First-principles data

* Al3 Co2 Mn5 V2 [Immm, no. 71], (010)-oriented surface: r2SCAN vacuum work function 4.7 eV
* C2 Ta1 Y2 [P-3m1, no. 164]: r2SCAN+D4 net magnetization 0.0 Bohr magnetons per atom
* V2SiO4 [Fd-3m]: r2SCAN+U thermal-conductivity-weighted median phonon mean free path Λ50 at room temperature (Boltzmann transport, r2SCAN with Hubbard U) 89.6 nm, four-phonon contribution to the total scattering rate of heat-carrying phonons at room temperature (BTE, r2SCAN+U) 3.7 %, Δκ_lat/κ_lat on full isotopic enrichment of every element (r2SCAN+U, 300 K) 0.3 %
* Ca1 Cl6 Ti1 [R-3, no. 148], temperature: 300, grain: 20: Boltzmann equation in r2SCAN+U+rVV10 average lattice thermal conductivity at room temperature from the Boltzmann transport equation with r2SCAN+U 1.72 W/m-K, lowest directional κL at room temperature (r2SCAN+U, phonon BTE) 1.67 W/m-K, lattice thermal conductivity anisotropy κ_max/κ_min at room temperature (r2SCAN+U, BTE) 1.08, mean relative phonon linewidth at room temperature (BTE, r2SCAN+U) 4.33 %, coherence fraction κC/κL at room temperature (r2SCAN+U, BTE) 17.55 %, orientationally averaged lattice contribution to the thermal conductivity for a crystallite size of 20 nm at room temperature (vdW-corrected r2SCAN+U) 1.1 W/m-K
* GeSe2 [Ibam]: r2SCAN+D4 with independent particles and HSE06's gap, where absorption reaches 1 per μm (remark: by direct transitions alone, 0.80 eV above the indirect gap) E(α = 1 μm⁻¹) 2.71 eV
* Ir3 Mo5 [Amm2, no. 38]: r2SCAN mass density 14.62 g/cm3, E_hull (compound itself excluded from the hull) 137 meV per atom, atomisation energy per atom 6.29 eV atom⁻¹, density of states at the Fermi level 0.95 per eV per atom
* orthorhombic FeSi2, (211)-oriented surface, spin polarization neglected: r2SCAN γ_surf 2.2 J/m^2
* SrErS2 [R-3m], (10-17) surface: r2SCAN γ_surf 0.8 J/m^2
* Ni4 Rh1 Ru2 [I4/mmm, no. 139]: Meep, on r2SCAN polarization extinction ratio (PER) of the wire grid at 365 nm 31.3 dB, wire-grid polarizer transmittance at 365 nm 77 %
* ordered Mg0.5Zn0.5As [Pca21, no. 29]: r2SCAN+rVV10 ΔHf -0.4 eV atom⁻¹
* Ca1 Nd5 P2 S4 [C2/m, no. 12]: r2SCAN mass density 5.39 g/cm3, E_hull (compound itself excluded from the hull) 27 meV per atom, density of states at the Fermi level 0.32 per eV per atom
* antifluorite Mg2Sn [Fm-3m, no. 225]: r2SCANh ΔHf -0.3 eV atom⁻¹ [measured: formation enthalpy = -0.2645 eV/atom]
* Ba1 Bi1 Cs3 Te3 Zr1 [P21/c, no. 14]: r2SCAN volume per atom 52 A^3/atom
* Li1 S2 Y1 [R-3m, no. 166]: r2SCAN shear modulus G 31 GPa, Young modulus 77 GPa
* Sb1 Sc1 Se3 [Pnma, no. 62]: r2SCAN+rVV10 ΔHf -1.1 eV atom⁻¹
* Ra3 Sn1 [Pnma, no. 62], (031)-oriented surface: r2SCAN γ_surf 0.4 J/m^2
* Ge2 Li4 N6 Sr3 [C2/m, no. 12]: Meep, on r2SCAN with the gap of HSE06 polarization extinction ratio (PER) of the wire grid at 193 nm 42.9 dB, wire-grid polarizer transmittance at 193 nm 27 %
* BeCo2N2 [Pm], (100) surface: r2SCAN (remark: may be polar) γ_surf 1.3 J/m^2
* Bi3 Pb1 [R3m, no. 160], spin polarization neglected: r2SCAN+rVV10 ΔHf 0.0 eV atom⁻¹
* Nb1 Re1 Si1 [P-62m, no. 189], spin-orbit: if heavy: Eliashberg theory (on r2SCAN's linear response, with PBEsol's spin-orbit correction) intrinsic coherence length ξ0 (r²SCAN, SOC-corrected where applicable) 20 nm, relative spread of the superconducting gap over the Fermi surface (r2SCAN, with any SOC correction) 38 %, λ⟨ω²⟩ (r2SCAN, with any SOC correction) 363 meV²
* Lu3 Na1 O12 Rb4 Ta2 [P21212, no. 18], gap: HSE06, wavelength: 589, thickness: 500: r2SCAN calculated EP at the smallest direct gap 0.20 eV
* Ga5 Mg1 O8 [P4332, no. 212]: r2SCAN volume per atom 10 A^3/atom
* Al1 As1 Se1 Zn1 [R3m, no. 160]: DD-r2SCANH with spin-orbit coupling calculated band gap Eg 2.6 eV
* Ge4 S7 Se1 Sn4 [Pm, no. 6]: HSE06 calculated band gap Eg 1.4 eV